Relaxed structures from a DFT study of these cases:
- an N dangling bond (backed by two Si) with added F near the interface of Si2N2O on Si(001)
- an N dangling bond (backed by two Si) near the interface of Si2N2O on Si(001)

They can include metastable forms and reference structures, such as a clean host or a free molecule. Learned potentials proposed many of the starting structures, and made any amorphous part.

A periodic cell (FH7N50O25Si161), relaxed in r2SCAN:
244
Lattice="11.5491 0 0 0 11.5491 0 -0.0578 0.2343 28.0609" pbc="T T T"
O 7.347 7.454 0.11
N 11.34 0.236 0.175
N 3.51 3.327 0.37
Si 9.508 3.927 0.73
Si 6.553 11.475 0.67
Si 1.395 0.324 0.902
Si 5.107 3.703 0.933
Si 5.881 7.63 0.859
Si 1.362 7.751 0.912
Si 9.716 0.103 0.992
Si 10.481 7.805 1
Si 2.084 4.021 1.149
Si 1.903 9.796 2.04
Si 5.823 1.805 2.1
Si 9.625 5.875 2.094
Si 5.967 9.64 2.096
Si 5.579 5.715 2.192
Si 9.539 2.069 2.253
Si 9.764 9.676 2.254
Si 1.679 2.081 2.417
Si 1.923 5.975 2.377
Si 7.641 5.816 3.45
Si 3.903 9.755 3.378
Si 3.817 1.916 3.485
Si 7.632 1.988 3.587
Si 11.476 5.773 3.609
Si 7.79 9.618 3.569
Si 0.099 9.743 3.619
Si 11.368 2.041 3.748
Si 3.827 5.928 3.701
Si 3.833 0.044 4.885
Si 3.837 3.878 4.873
Si 7.672 3.936 4.895
Si 7.685 7.705 4.915
Si 11.538 7.764 4.924
Si 3.87 7.898 4.92
Si 7.703 11.581 4.91
Si 11.517 0.072 5.014
Si 11.479 3.944 5.056
Si 1.931 0.071 6.297
Si 5.762 0.06 6.256
Si 1.933 3.893 6.275
Si 5.747 3.936 6.252
Si 9.541 3.933 6.338
Si 9.606 7.749 6.301
Si 1.929 7.786 6.277
Si 5.772 7.803 6.303
Si 9.582 11.594 6.335
Si 5.764 2.008 7.611
Si 1.944 5.826 7.615
Si 5.739 5.841 7.639
Si 1.926 1.995 7.655
Si 9.582 1.993 7.668
Si 9.588 5.838 7.691
Si 1.903 9.7 7.659
Si 5.766 9.725 7.666
Si 9.579 9.675 7.687
Si -0.017 2 8.997
Si 3.851 2.022 8.996
Si 7.659 2.005 9.016
Si 0.014 5.8 8.983
Si 3.827 5.817 9.017
Si 7.652 5.833 9.03
Si -0.017 9.691 9.022
Si 3.833 9.715 9.023
Si 7.66 9.721 9.058
Si 0.007 7.721 10.322
Si 3.829 7.754 10.335
Si -0.016 0.094 10.365
Si 3.84 0.127 10.369
Si 7.662 0.118 10.411
Si -0.003 3.899 10.399
Si 3.821 3.904 10.419
Si 7.664 3.901 10.415
Si 7.646 7.764 10.361
Si 9.616 7.728 11.637
Si 9.617 0.106 11.73
Si 1.915 0.165 11.724
Si 5.723 7.725 11.713
Si 1.92 7.758 11.695
Si 5.73 0.128 11.777
Si 1.897 3.898 11.816
Si 5.737 3.881 11.795
Si 9.615 3.893 11.764
Si 9.627 9.655 12.948
Si 1.908 9.742 12.954
Si 5.698 9.676 12.991
Si 5.749 5.814 13.12
Si 1.924 5.872 13.116
Si 9.576 5.859 13.059
Si 9.659 1.982 13.18
Si 1.891 1.997 13.263
Si 5.723 2.011 13.26
Si 7.671 9.542 14.208
Si 3.774 9.699 14.34
Si 0.002 9.825 14.279
Si 11.494 5.991 14.389
Si 7.736 1.94 14.532
Si 3.852 5.801 14.513
Si 7.681 5.776 14.473
Si -0.031 2.041 14.693
Si 3.79 1.988 14.711
Si 7.663 11.368 15.596
Si 7.602 7.749 15.736
Si 3.777 7.805 15.722
Si -0.019 7.997 15.666
Si 7.823 3.889 15.909
Si 0.001 4.191 15.851
Si 3.797 11.444 15.911
Si 11.438 11.494 15.939
Si 3.806 4.005 16.091
Si 9.561 8.22 16.911
Si 5.847 10.693 16.894
Si 1.854 7.868 17.082
Si 5.652 8.177 17.062
Si 5.896 3.674 17.228
Si 9.369 11.119 17.17
Si 9.739 4.418 17.326
Si 1.796 4.648 17.33
Si 1.824 11.108 17.255
O 9.297 1.011 18.003
N 1.686 6.308 18.033
N 1.901 9.448 17.979
N 9.105 9.589 18.055
N 6.086 2.196 18.262
H 10.081 3.349 18.289
O 5.318 7.27 18.432
O 1.484 3.511 18.493
Si 9.771 6.58 18.467
N 1.925 0.666 18.599
N 6.305 4.696 18.628
Si 6.156 0.497 18.722
N 8.26 7.152 19.094
Si 1.72 2.209 19.418
Si 5.501 5.982 19.427
Si 8.853 1.463 19.484
Si 6.64 3.265 19.507
Si 8.299 8.847 19.479
N 4.852 11.216 19.598
Si 3.31 0.348 19.705
Si 1.114 6.558 19.688
N 11.018 7.044 19.651
Si 1.648 9.456 19.682
N 7.504 0.477 19.87
H 7.917 6.672 19.921
O 6.809 9.386 19.911
N 3.367 2.058 19.96
N 8.239 3.018 19.971
N 4.106 5.143 20.002
O 0.069 9.657 20.027
N 2.1 7.916 20.345
O 10.12 1.17 20.452
N 2.511 10.632 20.598
Si 4.113 3.419 20.66
Si 10.84 8.403 20.724
Si 5.506 10.003 20.73
O 5.704 3.116 20.845
N 1.341 5.313 20.787
O 6.269 6.481 20.833
N 0.803 2.49 20.939
N 9.22 8.79 20.949
Si 2.998 5.479 21.252
N 4.719 8.594 21.43
Si 7.502 0.335 21.586
Si 10.841 2.071 21.598
Si 8.424 3.267 21.688
O 10.036 3.499 21.792
Si 1.343 3.899 21.786
Si 3.067 8.141 21.817
N 3.061 3.88 21.883
N 6.028 11.133 21.967
H 7.681 4.438 22.13
Si 5.905 7.459 22.11
O -0.029 8.199 22.19
Si 2.405 10.79 22.271
N 8.709 10.979 22.351
N 8.027 1.771 22.493
N 3.047 6.591 22.525
Si 8.675 9.293 22.492
O 3.597 0.217 22.671
N 7.148 8.501 22.739
O 1.069 11.461 22.827
N 2.583 9.279 22.997
Si 5.117 0.362 23.139
N 10.74 1.432 23.226
Si 9.127 0.721 23.422
N 5.153 2.055 23.398
N 0.797 4.252 23.426
H 6.048 2.52 23.497
N 5.38 6.39 23.464
H 6.704 8.936 23.553
Si 11.086 8.072 23.749
Si 0.809 1.108 23.894
O 7.945 6.072 23.857
N 10.523 6.494 23.934
N 9.726 9.126 23.923
N 2.194 2.149 23.971
Si 3.776 5.995 23.999
Si 3.851 2.626 24.314
Si 11.306 5.094 24.404
N 3.485 4.338 24.463
Si 6.528 5.992 24.615
Si 1.875 3.712 24.696
Si 2.151 9.379 24.654
Si 9.202 5.94 24.823
N 0.86 8.207 24.849
N 5.445 11.448 24.751
H 1.679 10.701 24.911
N 8.511 11.57 24.925
N 9.867 4.351 25.015
F 5.824 10.099 25.019
O 6.558 4.492 25.24
Si 9.22 10.039 25.297
N 3.22 6.835 25.399
O 0.576 0.757 25.462
N 0.717 5.496 25.832
O 6.446 7.141 25.771
O 3.34 9.363 25.806
Si 1.519 6.978 25.865
N 4.132 2.076 25.975
Si 5.44 1.008 26.091
N 6.878 1.982 26.17
O 8.913 6.666 26.248
O 8.156 9.185 26.183
N 9.799 1.753 26.339
O 10.447 10.511 26.267
Si 8.267 0.992 26.385
N 1.639 3.226 26.358
Si 9.764 3.448 26.455
Si 10.991 0.497 26.55
Si 6.886 3.653 26.615
Si 7.712 7.705 26.617
Si 3.529 7.989 26.657
Si 2.946 2.424 27.161
Si 0.811 4.42 27.263
N 8.378 3.904 27.381
N 1.977 7.635 27.401
O 5.484 11.635 27.431
O 5.784 4.256 27.591
H 10.029 8.167 27.647
N 10.794 4.01 27.696
O 4.703 8.049 27.732
O 2.429 0.998 27.804
N 8.155 0.291 28.015

A periodic cell (FH7N50O25Si161), relaxed in HSE06:
244
Lattice="11.5491 0 0 0 11.5491 0 -0.0578 0.2343 28.0609" pbc="T T T"
O 7.331 7.471 0.099
N 11.342 0.231 0.169
N 3.516 3.315 0.379
Si 9.52 3.926 0.737
Si 6.56 11.489 0.668
Si 1.394 0.317 0.899
Si 5.107 3.695 0.949
Si 5.868 7.636 0.851
Si 1.354 7.739 0.91
Si 9.72 0.106 0.984
Si 10.475 7.802 1.019
Si 2.092 4.011 1.151
Si 1.895 9.787 2.038
Si 5.828 1.804 2.117
Si 9.625 5.871 2.108
Si 5.963 9.647 2.09
Si 5.578 5.719 2.194
Si 9.547 2.066 2.254
Si 9.763 9.682 2.257
Si 1.682 2.073 2.416
Si 1.922 5.968 2.377
Si 3.899 9.756 3.374
Si 3.817 1.912 3.488
Si 7.638 5.816 3.454
Si 7.641 1.989 3.594
Si 11.477 5.77 3.614
Si 7.786 9.62 3.566
Si 0.098 9.741 3.62
Si 3.826 5.929 3.702
Si 11.372 2.038 3.751
Si 3.831 0.041 4.886
Si 3.837 3.877 4.871
Si 7.673 3.937 4.9
Si 7.684 7.707 4.914
Si 11.537 7.762 4.923
Si 3.868 7.901 4.918
Si 7.704 11.58 4.91
Si 11.519 0.07 5.016
Si 11.481 3.942 5.06
Si 1.931 0.07 6.299
Si 5.761 0.06 6.255
Si 1.935 3.892 6.276
Si 5.746 3.935 6.252
Si 9.542 3.934 6.341
Si 9.605 7.748 6.3
Si 1.927 7.787 6.276
Si 5.771 7.804 6.302
Si 9.582 11.592 6.335
Si 5.763 2.007 7.61
Si 1.944 5.827 7.613
Si 5.737 5.841 7.637
Si 1.926 1.995 7.655
Si 9.582 1.992 7.667
Si 9.588 5.839 7.691
Si 1.901 9.699 7.659
Si 5.765 9.725 7.665
Si 9.578 9.674 7.687
Si -0.018 2 8.996
Si 3.85 2.022 8.995
Si 7.658 2.004 9.015
Si 0.013 5.8 8.981
Si 3.826 5.818 9.015
Si 7.651 5.833 9.029
Si -0.018 9.691 9.022
Si 3.832 9.716 9.021
Si 7.66 9.721 9.056
Si 0.007 7.721 10.32
Si 3.827 7.756 10.331
Si -0.017 0.094 10.363
Si 3.839 0.127 10.367
Si 7.66 0.118 10.41
Si -0.004 3.898 10.397
Si 3.819 3.905 10.417
Si 7.662 3.901 10.413
Si 7.645 7.764 10.359
Si 9.615 7.727 11.633
Si 9.615 0.106 11.727
Si 1.913 0.165 11.721
Si 5.721 7.728 11.708
Si 1.919 7.758 11.692
Si 5.728 0.129 11.774
Si 1.895 3.898 11.814
Si 5.734 3.882 11.792
Si 9.613 3.892 11.762
Si 1.907 9.742 12.95
Si 9.627 9.653 12.945
Si 5.696 9.678 12.988
Si 5.745 5.819 13.113
Si 1.922 5.872 13.113
Si 9.575 5.859 13.056
Si 9.657 1.981 13.177
Si 1.888 1.996 13.26
Si 5.719 2.011 13.255
Si 7.67 9.545 14.202
Si 3.772 9.697 14.338
Si 0.002 9.825 14.275
Si 11.492 5.993 14.387
Si 7.733 1.943 14.525
Si 3.85 5.803 14.507
Si 7.675 5.781 14.463
Si 3.787 1.985 14.707
Si 11.516 2.039 14.69
Si 7.659 11.369 15.591
Si 3.772 7.805 15.72
Si 7.599 7.754 15.728
Si -0.023 7.999 15.664
Si -0.003 4.191 15.846
Si 7.814 3.896 15.897
Si 3.793 11.439 15.908
Si 11.438 11.49 15.938
Si 3.803 4.004 16.081
Si 9.554 8.227 16.907
Si 5.845 10.688 16.889
Si 1.849 7.866 17.084
Si 5.651 8.174 17.055
Si 5.893 3.668 17.226
Si 9.365 11.12 17.163
Si 9.728 4.429 17.31
Si 1.794 4.646 17.325
Si 1.825 11.101 17.26
O 9.295 1.003 18.004
N 1.684 6.305 18.028
N 1.899 9.444 17.981
N 9.104 9.592 18.046
N 6.084 2.192 18.256
H 10.048 3.358 18.274
O 5.325 7.256 18.416
O 1.491 3.498 18.479
Si 9.769 6.588 18.459
N 1.933 0.658 18.604
N 6.301 4.685 18.624
Si 6.154 0.495 18.719
N 8.262 7.162 19.086
Si 1.725 2.207 19.417
Si 5.5 5.975 19.42
Si 8.849 1.46 19.482
Si 6.636 3.256 19.503
Si 8.301 8.855 19.471
N 11.018 7.042 19.641
N 4.853 11.215 19.594
Si 3.311 0.343 19.707
Si 1.114 6.555 19.683
Si 1.652 9.451 19.685
N 7.498 0.479 19.867
H 7.907 6.683 19.907
O 6.813 9.394 19.908
N 3.366 2.053 19.963
N 8.237 3.014 19.962
N 4.108 5.135 19.997
O 0.078 9.65 20.035
N 2.102 7.909 20.341
O 10.115 1.172 20.448
N 2.522 10.623 20.604
Si 4.114 3.418 20.655
Si 10.841 8.397 20.718
Si 5.511 10.01 20.73
O 5.703 3.111 20.838
N 1.347 5.309 20.779
O 6.262 6.482 20.824
N 0.802 2.491 20.93
N 9.224 8.798 20.938
Si 3 5.478 21.244
N 4.722 8.6 21.429
Si 7.501 0.337 21.582
Si 10.839 2.072 21.591
Si 8.425 3.26 21.677
O 10.033 3.495 21.781
Si 1.346 3.895 21.783
Si 3.071 8.144 21.808
N 3.063 3.882 21.879
N 6.025 11.142 21.966
H 7.682 4.431 22.121
Si 5.902 7.459 22.102
O -0.045 8.174 22.185
Si 2.409 10.785 22.277
N 8.704 10.979 22.349
N 8.031 1.767 22.485
N 3.064 6.592 22.511
Si 8.676 9.294 22.481
O 3.601 0.199 22.698
N 7.151 8.497 22.728
O 1.081 11.473 22.824
N 2.571 9.268 22.994
Si 5.122 0.367 23.149
N 10.742 1.43 23.214
Si 9.131 0.721 23.412
N 5.146 2.058 23.405
N 0.791 4.251 23.416
H 6.035 2.533 23.485
N 5.384 6.395 23.464
H 6.714 8.921 23.548
Si 11.076 8.062 23.744
Si 0.811 1.118 23.888
O 7.944 6.063 23.863
N 9.725 9.128 23.912
N 2.185 2.168 23.972
Si 3.778 5.997 23.99
N 10.514 6.49 23.95
Si 3.839 2.632 24.311
Si 11.298 5.084 24.395
N 3.48 4.346 24.46
Si 6.529 6.004 24.619
Si 2.132 9.361 24.649
Si 1.867 3.737 24.708
Si 9.195 5.935 24.835
N 0.85 8.185 24.841
N 5.465 11.451 24.756
H 1.632 10.676 24.897
N 8.526 11.58 24.921
N 9.867 4.351 25.025
F 5.811 10.124 25.027
O 6.558 4.518 25.271
Si 9.226 10.046 25.287
N 3.216 6.842 25.387
O 0.574 0.754 25.451
N 0.751 5.456 25.803
O 6.449 7.166 25.758
O 3.312 9.361 25.81
Si 1.52 6.961 25.851
N 4.132 2.081 25.971
Si 5.45 1.026 26.083
N 6.891 1.995 26.164
O 8.169 9.19 26.173
N 9.808 1.756 26.343
O 8.902 6.666 26.254
O 10.449 10.514 26.259
Si 8.276 1 26.384
N 1.647 3.212 26.364
Si 10.994 0.496 26.544
Si 9.771 3.449 26.463
Si 6.897 3.659 26.628
Si 7.71 7.718 26.612
Si 3.511 7.987 26.655
Si 2.952 2.416 27.165
Si 0.822 4.406 27.262
N 8.391 3.902 27.393
N 1.961 7.614 27.394
O 5.493 11.666 27.432
O 5.801 4.239 27.62
N 10.803 4.019 27.698
O 4.681 8.04 27.734
H 10.015 8.155 27.667
O 2.433 0.994 27.81
N 8.159 0.3 28.012
